BEEF-vdW gives the (100) surface of TiTa2W2Mo4 (space group C2/m) (12.8 Å film) a calculated band gap of 0.0 eV. HSE12 predicts that MgS (space group P4₂/mnm) has a calculated band gap of 4.8 eV.